Computed values

| crystal | case | functional | remark | result |
|---|---|---|---|---|
| bare β-Si3N4 (0001) surface | C atom (bonded to H and 2 C; C-C 1.38 to 1.42 Å) of intact adsorbed HfCp(NMe2)3, adsorbed at a surface density of 0.67 × 10¹⁴ per cm² | r²SCAN ΔSCF on r²SCAN+rVV10 geometries | not checked against measurements; the surface is metastable, as it has a lower form; partly dissociated, with a bond stretched by over 18%; at best metastable, as a reacted form is lower; less sure, as electrons probably drifted into a level that the hole pulls down | C 1s ΔBE relative to C bound to H, 2 C and Hf in gaseous CpHf[N(CH3)2]3 0.47 eV; C 1s CLS, final-state (screening) term, relative to C bonded to H, 2 C and Hf in gaseous HfCp(NMe2)3 -1.18 eV |
| the reaction Al(CH3)3* → Al(CH3)2* + CH3* on Al/Rh-terminated RhAl(110) precovered with 7.9 CH3 per nm² | 1.01 nm² cell | optB88-vdW//rev-vdW-DF2 | this method puts whole depositions too far uphill; an adsorbed state may be short-lived | reaction energy E_rxn, non-interacting separate adsorbates 1.48 eV |
| amorphous In2O3 (a-In2O3) | In atom (neighbours O at 2.10, 2.11, 2.12 and 2.16 Å; H at 1.99 Å; nearest metal In at 3.09 Å; 1.99 Å from the defect) at an O vacancy holding two H (charge 0; as two H on metals; the missing O was bonded to 4 In; nearest metals In at 2.0 Å, In at 2.2 Å, In at 2.3 Å, In at 2.4 Å and In at 3.3 Å) | r²SCAN ΔSCF | not checked against measurements; a learned potential made the glass | In 3d core-level binding energy shift relative to the In average in the defect-free film 0.31 eV |
| the first transition state in the aqueous cleavage of the Si-O bond of Si(OH)3-OH by water (helped by F⁻) | 3 further explicit waters, etchant at 1 mol/L, associative path; at this point: Si-O forms and 2 H transfers | ωB97M-V/SMD//B3LYP-D4 | - | WBI of the Si–O bond to the leaving group 0.68; IAO-derived charge of the silicon center 1.87 e; q_IAO(leaving O) -0.93 e; Wiberg index of the developing Si···O bond 0.44 |